Calculated properties

At the PBEsol level, RbCdIrBr4Cl2 (space group C2) (+1.2% biaxial strain in the (100) plane) shows a lowest optical phonon at the zone centre (negative if imaginary) of 32.66 cm⁻¹, a mean electronic relative permittivity of 3.565 and a long-wavelength refractive index (mean over directions) of 1.888.

When unstrained In2Ge2O7 (C2/m) is measured, the band gap is 4.43 eV. At the DD-RSH-CAM level, thortveitite-type indium digermanate (under +3.6% shear between [100] and [010]) shows a computed band gap of 5.63 eV.

According to r²SCAN, MgZn5Se6 (space group P3m1) has a lowest optical phonon at the zone centre (negative if imaginary) of 30.22 cm⁻¹, a mean electronic relative permittivity of 5.973 and a long-wavelength refractive index (mean over directions) of 2.444.

At the r²SCAN level, CaMg2NP (space group P4/mmm) shows an electron effective mass of 0.10 electron masses.